Simulation summary

We ran r2SCAN on PBEsol geometries on amorphous Ti30Al45C25 (melt-quenched) (remark: some light atoms bonded to each other; a learned potential made the glass) and found that its approx. PDOS_Ti(EF)/ΣPDOS(EF) is 83 %, its approx. PDOS_Al(EF)/ΣPDOS(EF) is 10 % and its approx. PDOS_C(EF)/ΣPDOS(EF) is 7 %. When gaseous W(PF3)2 (name: bis(trifluorophosphine)tungsten) is calculated with binary-encounter-Bethe (BEB) theory on G0W0 levels//ωB97X-D3(BJ) (remark: not checked against measurements), the total electron ionization cross section at 8 eV is 0.0803 Å², the total electron ionization cross section at 10 eV is 1.12 Å², the total electron ionization cross section at 12 eV is 2.24 Å², the total electron ionization cross section at 15 eV is 3.80 Å², the total electron ionization cross section at 20 eV is 6.96 Å² and the total electron ionization cross section at 30 eV is 12.4 Å². When atomic Mo adsorbed on Si-terminated Mo3Si(110) precovered with 5.9 Si per nm² (1.35 nm² cell) is calculated with RPBE//rev-vdW-DF2 (remark: the same calculation in rev-vdW-DF2 missed its lab check on clean surfaces; the surface itself rearranges), the formation energy relative to the Mo bulk phase is 0.63 eV and the adsorption energy difference from the bare surface (positive if weaker) is -0.46 eV. We ran ωB97M-V/C-PCM//B3LYP-D4 on the aqueous cleavage of the Si-Si bond of Si(OH)F-Si on an edge of a ten-atom cage cut from silicon and capped with H, as on a (100) face (a cluster model of silicon) by OH⁻ with N(CH3)4⁺ (3 further explicit waters, etchant at 1 mol/L, its parts already together, associative path) (remark: this method missed its lab check; the change with temperature is unreliable) and found that its log10 of the reaction rate per bond in 1/s from the Eyring equation at 80 °C with the preassociated etchant complex at 1 M is 5.1. When the wet H₃PO₄ etch of the Si-O bond in Si(OH)₃-OSi(CH₃)₃, a cluster representing a silylated oxide or low-k film (3 added explicit waters, c(etchant) = 1 mol/L, along the associative path) is calculated with PBE0-D3(BJ)/SMD//B3LYP-D4 (remark: this method missed its lab check; in ωB97M-V/SMD it lies below a neighboring minimum, so is no barrier from that side), the Gibbs free energy of the first transition state (Si-O bond formation) relative to the separated reactants at 25 °C is 64.8 kJ/mol and the Gibbs free energy of the fifth transition state (Si–O bond cleavage) relative to the separated reactants at 25 °C is 70.8 kJ/mol. We ran HSE06 on r2SCAN geometries on an O atom (bonded to 3 In; 3.29 Å from the defect) at an O vacancy holding two H (charge 0; as two H on metals; the missing O was bonded to 2 In and 1 Ga; nearest metals Ga at 1.8 Å, In at 2.1 Å, In at 2.5 Å, Ga at 3.0 Å and Zn at 3.0 Å) in In-Ga-Zn oxide (amorphous, 2:3:1 metal atomic ratio) (remark: such values missed their lab check; a learned potential made the glass) and found that its ¹⁷O quadrupolar coupling constant C_Q is 6.13 MHz. We ran HSE06 ΔSCF on r2SCAN+rVV10 geometries on a Hf atom (bonded to 4 N, and to O and F of the surface) of intact adsorbed Hf(NMe2)4 on (001) facet of monoclinic-phase HfO₂, fluorinated to 7.6 bridging F per nm² (adsorbate coverage of 0.95 per nm²) (remark: its lab check passed, but had no case like this; one of several forms of this termination; the surface is metastable, as it has a lower form; less sure for a transition metal in a compound) and found that its ΔEB(Hf 4f7/2) relative to the substrate line is -0.98 eV. When a free-standing 1.06 nm thick (110) film of AuAl2 (space group Fm-3m) (5 atomic layers, 300 K, current along [1-10]) is calculated with PBEsol on rescaled r2SCAN geometries (remark: not checked against measurements), the G_ball/W is 9.47 G₀/nm, the specific ballistic conductance Gb/A is 0.692 ×10¹⁵ S/m², the ratio of ballistic conductance per cross-sectional area to that of the bulk is 0.965 and the conductivity relative to bulk at the same constant relaxation time is 0.751.